DFT (r2SCAN) gives Ar at the coincidence interface of Cu(111) with Ru(0001) (most stable site, one solute atom per 0.72 nm², matched at 13:12 surface cells, rotated by 16.1°, Ru strained by -2.7% and -2.7%) (remark: an idealized interface, with no sites tried inside the Ru) a solute-to-nearest-Ru distance for the Ar solute of 2.42 Å, a solute-to-nearest-Cu distance for the Ar solute of 2.66 Å, a Q_Bader(Ar solute) of -0.14 e and an atomic volume of the Ar solute (Voronoi) of 14.3 Å3. DFT (r2SCAN) gives the Ar-doped (101̄2)[12̄10] symmetric tilt GB in hcp Ru (most stable site, one solute atom per 0.69 nm²) a solute-to-nearest-Ru distance for the Ar solute of 2.51 Å, a Q_Bader(Ar solute) of -0.13 e and an atomic volume of the Ar solute (Voronoi) of 16.5 Å3.